DFT-PBEsol run on Ru2Ni (P-3m1), (0001) in-plane biaxial strain of +1.6% finished: phonon-limited in-plane resistivity ρab at 300 K = 15.19 μΩ·cm, phonon-limited electrical resistivity ρc at 300 K = 24.80 μΩ·cm, total EPC strength λ = 0.757, electronic MFP λe (T = 300 K) = 3.024 nm